{"compound": "Si–C bond-breaking reaction between H2O and the organosilicate low-k model compound Si(OH)F2-CH3 in the aqueous phase", "system": "3 further explicit waters, in pure water, associative path", "method": "ωB97M-V/SMD//B3LYP-D4", "remark": "this method missed its lab check", "complexation free energy at 25 °C (reactant complex minus separated reactants) [kJ mol⁻¹]": 17.3, "free energy of the Si–O bond-forming transition state TS1 relative to the isolated reactants at 25 °C [kJ mol⁻¹]": 42.3, "Gibbs free energy change for forming the intermediate adduct from the separated reactants at 25 °C [kJ mol⁻¹]": 39.6, "Gibbs free energy of TS2 (Si–C bond cleavage with 2 H transfers) relative to the separated reactants at 25 °C [kJ mol⁻¹]": 164.6, "Gibbs free energy of the product complex relative to the separated reactants at 25 °C [kJ mol⁻¹]": -72.3}